compound & system & method & remark & result \\
\hline
hydroxylated α-cristobalite SiO$_2$(101) with 4.9 single silanols per nm² & reaction O-H* + SiMe3Cl + H2O → O-SiMe3* + HCl + H2O (first ligand exchange), lateral cell area of 1.63 nm² & HSE06-D3(BJ)//r²SCAN+rVV10 & r2SCAN+rVV10 missed its lab check on barriers & surface reaction barrier from the adsorbed reactant, E$_{act}$ 1.25 eV; relative energy of the transition state (zero = separated reactants) -0.09 eV; backward barrier from an intermediate 1.18 eV \\
Si(001) 2×1 surface without co-adsorbates & reaction Br* + H* → HBr(g) (recombinative desorption) at facing atoms of two dimer rows (Si-Br and Si-H), lateral cell area of 2.36 nm² & r²SCAN+rVV10 & this method missed its lab check on barriers; a spin crossing wasn't calculated; a state with two lone dangling bonds may have a lower, spin-polarized form; no saddle was found & forward activation energy 2.82 eV \\
amorphous MoO$_3$, OH coverage 4.1 nm⁻² (native MoOx model) & reaction O-H* + MoOCl4 → O-MoCl4(OH)*, slab cell with a surface area of 1.46 nm² & HSE06-D3(BJ)//r²SCAN+rVV10 & r2SCAN+rVV10 missed its lab check on barriers; from a constrained structure, not a true saddle; one patch of a glass that a learned potential made & E$_{TS}$ − E$_{IS}$, with the adsorbed state as initial state (IS) 1.45 eV; ΔE$_{TS}$ (vs. separated reactants) 0.47 eV \\
Si$_{0.5}$Ge$_{0.5}$(100)-2×1 capped with one H per dimer atom & etch step (*Ge)2GeF2 + HF(g) → (*Ge)GeF3 + *GeH (HF breaking the Ge-Ge back bond; once the site has reacted with 1 HF), A = 1.22 nm² per surface cell & RPBE//r²SCAN+rVV10 & r2SCAN+rVV10 missed its lab check on barriers; one random arrangement of the alloy & forward activation barrier starting from the adsorbed reactant 1.80 eV; apparent activation barrier relative to the separated reactants 1.66 eV; barrier height for the reverse reaction 1.41 eV \\
otherwise H-covered Ge(001) with a (2×1) reconstruction & reaction Cl* + H* → HCl(g) (recombinative desorption) at neighbouring atoms of two dimers in one row (Ge-Cl and Ge-H), lateral cell area of 2.56 nm² & r²SCAN+rVV10 & this method missed its lab check on barriers; no saddle was found & forward activation energy 2.36 eV \\
clean (0001) face of beta-Si$_3$N$_4$ & etch step *NH + HBr(g) → Br (on 1 Si) + *NH-H (HBr splitting its H-Br bond; once the site has reacted with 1 HBr), 1.50 nm² slab model & HSE06-D3(BJ)//r²SCAN+rVV10 & not checked against measurements; the surface is metastable, as it has a lower form & E(TS) − E(adsorbed reactants) 0.07 eV; transition state energy E$_{TS}$ referenced to the free reactants -0.86 eV; backward barrier 1.26 eV \\
amorphous WO$_3$ with 4.1 OH/nm² (model of the native oxide on W) & reaction RuO4 → RuO4 (which only trades O with the surface, and is left with no bond to it), slab cell with a surface area of 1.46 nm² & ωB97M-V//r²SCAN+rVV10 & r2SCAN+rVV10 missed its lab check on barriers; its electronic state is in doubt; one patch of a glass that a learned potential made; the saddle covers only part of the step; the saddle may be that of another motion & E$_{TS}$ − E$_{IS}$, with the adsorbed state as initial state (IS) 1.46 eV; ΔE$_{TS}$ (vs. separated reactants) 0.81 eV \\
TiN(111) covered by a complete O layer continuing the N sublattice, with H on one third of the O atoms & reaction O-H* + Ru(tmm)(CO)3 → O-Ru(CO)3(tmm·H)* (Ru(tmm)(CO)3 = tricarbonyl(trimethylenemethane)ruthenium), slab cell with a surface area of 0.93 nm² & optB88-vdW//r²SCAN+rVV10 & r2SCAN+rVV10 missed its lab check on barriers; a structure isn't fully relaxed; the saddle may be that of another motion & E$_{TS}$ − E$_{IS}$, with the adsorbed state as initial state (IS) 1.44 eV; ΔE$_{TS}$ (vs. separated reactants) 0.63 eV \\
OH-terminated amorphous HfO$_2$ (6.7 OH nm⁻²) & reaction O-H* + Ru(EtCp)(dmpd) → O-Ru(EtCp)* + Hdmpd (Ru(EtCp)(dmpd) = (2,4-dimethylpentadienyl)(ethylcyclopentadienyl)ruthenium), slab cell with a surface area of 1.19 nm² & r²SCAN+rVV10 & this method missed its lab check on barriers; one patch of a glass that a learned potential made & E$_{TS}$ − E$_{IS}$, with the adsorbed state as initial state (IS) 1.33 eV; ΔE$_{TS}$ (vs. separated reactants) -0.10 eV \\
α-Al$_2$O$_3$(0001), hydroxylated, 15.3 bridging OH groups/nm² & reaction O-H* + O-WCl4* → (O)2WCl3* + HCl (later ligand exchange; following O-H* + WCl5 → O-WCl4* + HCl; the grafted W is bonded to one O of the surface), lateral cell area of 1.37 nm² & RPBE//r²SCAN+rVV10 & r2SCAN+rVV10 missed its lab check on barriers & forward activation energy 1.05 eV; E$_b$,rev referenced to the adsorbed products 0.69 eV \\
OH-terminated amorphous TiO$_2$ (4.1 OH nm⁻²) & reaction O-H* + HfCp2Cl2 → O-Hf(C5H5)Cl2* + CpH (with further changes of bonds; HfCp2Cl2 = dichlorobis(cyclopentadienyl)hafnium), slab cell with a surface area of 1.46 nm² & optB88-vdW//r²SCAN+rVV10 & r2SCAN+rVV10 missed its lab check on barriers; one patch of a glass that a learned potential made & E$_{TS}$ − E$_{IS}$, with the adsorbed state as initial state (IS) 0.71 eV; ΔE$_{TS}$ (vs. separated reactants) -0.78 eV \\
clean Mo(110) surface & reaction Hf(MeCp)2Me(OMe) → Hf(MeCp)2Me* + OMe* (Hf(MeCp)2Me(OMe) = methoxo(methyl)bis(methylcyclopentadienyl)hafnium), slab cell with a surface area of 1.12 nm² & RPBE//r²SCAN+rVV10 & r2SCAN+rVV10 missed its lab check on barriers; a higher saddle may lie on the way; crowded by its periodic images; the adsorbed molecule has a nearly broken bond & E$_{TS}$ − E$_{IS}$, with the adsorbed state as initial state (IS) 0.80 eV \\
amorphous GeS$_2$ network & reaction Ge-S + HF → Ge-F + H-S of one molecule with one Ge-S bond, for the bond with the lowest-energy transition state found & PBE0-D3(BJ) on r²SCAN+rVV10 geometries & barely checked against measurements; a learned potential made the glass; probably about 0.2 eV too low, to judge by coupled cluster on molecules; the molecule may have easier ways to react; a higher saddle may lie on the way & E$_a$ (from the molecule's lowest state next to the bond) 0.11 eV \\
otherwise H-passivated 4H-SiC(000$\bar{1}$) & reaction C2H2(g) → C2H2* (addition to dangling bonds; one C atom bonds to the bare site) at a bare C atom, H on an adjacent C, 0.98 nm² surface cell & HSE06-D3(BJ)//r²SCAN+rVV10 & r2SCAN+rVV10 missed its lab check on barriers & surface reaction barrier from the adsorbed reactant, E$_{act}$ 0.21 eV; relative energy of the transition state (zero = separated reactants) -0.07 eV; reverse activation barrier E$_a$(rev) 1.43 eV \\